Simulation summary

a bilayer of PtSSe (S-Pt-Se from the bottom) on ZrS2 in AbC CaB stacking, sites lettered from the bottom, anions in capitals, strained to a common lattice; optB86b-vdW (remark: not checked against measurements); electrostatic potential step (vacuum above minus below): 835.7 mV
amorphous phase of In-Ga-Zn-O with 2:1:3 cation stoichiometry, O atom (bonded to 1 In, 1 Ga and 2 Zn at 1.88 to 2.41 Å), defect-free, quenched sample 6; LAK on r²SCAN geometries (remark: such values missed their lab check; a learned potential made the glass); quadrupole coupling C_Q of ¹⁷O: -2.51 MHz
AlNb3 (No. 223), random vacancies on the Nb sublattice, 6.2 per 100 lattice sites, or 8% of the Nb sites; DFT-PBEsol; density: 6.98 g/cm³; volume change from the perfect crystal with as many sites (uncertain by 0.5 points or more): -2.4 %
amorphous Si40O70 cell representing SiOₓ at x = 1.75, reaction Si-Si + HCl → Si-Cl + H-Si of one molecule with one Si-Si bond, at one 2.3 Å bond picked for a low product, with the attacked Si bonded to 3 O and 1 Si, and the leaving Si to 3 O and 1 Si at angles of 110°, 110° and 111° to the bond, in the product; r²SCAN+rVV10 (remark: the glass is a bond-switching model); Bader charge of the attacked Si: 3.21 e; Bader charge of the leaving Si: 3.13 e; Bader charge of the molecule's Cl: -0.75 e; Bader charge of the transferred H: -0.67 e
gas-phase ligand metathesis of allyldicarbonyl(cyclopentadienyl)molybdenum with AlH(CH3)2 giving dicarbonyl(cyclopentadienyl)hydridomolybdenum and Al(CH2CHCH2)(CH3)2; transition-state theory with Eckart tunneling on PW6B95-D3(BJ)//ωB97X-D3(BJ) (remark: not checked against measurements); log10 of the rate constant in cm³ molecule⁻¹ s⁻¹ (100 °C, high-pressure limit): -26.1; log10 of the rate constant in cm³ molecule⁻¹ s⁻¹ (200 °C, high-pressure limit): -22.7; log10 of the rate constant in cm³ molecule⁻¹ s⁻¹ (300 °C, high-pressure limit): -21.3; log10 of the rate constant in cm³ molecule⁻¹ s⁻¹ (400 °C, high-pressure limit): -20.4
Si, Pt_Si-Si_i associate, net spin 1 μB at charge +1 and 0 μB at charge 0; DFT-r2SCAN (remark: it has rearranged away from the named sites; one charge would lose its carrier to a band; depends on the cell's size); mass-weighted displacement ΔQ between the charge states (+1/0): 0.63 amu^½ Å; largest displacement of an atom between the charge states (+1/0): 0.04 Å
GaP, O_P-H_i associate, charge 0, C3v symmetry, local vibrational mode: the 3rd highest of 4, shared by the defect's O and H, 2-fold degenerate; HSE06 at r²SCAN's lattice (remark: the cell may be too small); harmonic wavenumber (64-site cell, one k-point): 436 cm-1
amorphous GaZnO_x (Ga/Zn = 5/1), Ga atom (with a share of the trapped electrons; neighbours O at 1.86, 1.87 and 1.91 Å; nearest metal Ga at 2.40 Å; 2.39 Å from the defect) at interstitial H (charge -1; as a hydroxyl; nearest metals Ga at 2.3 Å, Ga at 2.4 Å, Ga at 2.4 Å, Zn at 2.7 Å and Ga at 3.1 Å); HSE06 ΔSCF on r²SCAN geometries (remark: not checked against measurements; a learned potential made the glass; metals trap two of the electrons; includes a lasting rearrangement of the glass; without the cell's charged background, about 0.2 eV higher per unit of positive charge); core-level Ga 2p binding-energy shift (relative to its element's mean in the defect-free film): -0.92 eV
germanium (100)-(2×1) with a single hydrogen on each dimer atom, after 1.6 H per nm² are replaced by bromine, removal of one surface atom as GeBr(g), 1.28 nm² cell; HSE06//r²SCAN+rVV10 (remark: not checked against measurements; an upper bound); removal energy (at the easiest site found, with any ligands taken from the surface): 4.91 eV
perovskite BaTiO3 with 1 In and 1 Ta both substituting for Ti per 8 formula units, lowest arrangement found, stress-free, space group Cm, pseudocubic axes a ≤ b ≤ c, single domain at 0 K and fixed strain; r²SCAN+rVV10 with PBEsol's Born charges and ε∞ (remark: this method missed its lab check; the cell is polar, so this may be a frozen ferroelectric's response); mean static permittivity: 49.6; static permittivity along a: 61.2; static permittivity along b: 61.2; static permittivity along c: 26.3
Be and Ge co-doped wurtzite GaN (25% and 25% of cation sites, respectively), stress-free, one quasi-random Ga24Be12Ge12N48 cell; DFT-PBEsol (remark: the same calculation in HSE06 missed its lab check); calculated band gap (counting any defect levels): 1.83 eV
amorphous In-Zn oxide (In:Zn = 1:5), O atom (bonded to 4 Zn at 1.91 to 2.22 Å), defect-free, quenched sample 3; r²SCAN with semicore states (remark: such values missed their lab check; a learned potential made the glass); quadrupole coupling C_Q of ¹⁷O: 2.23 MHz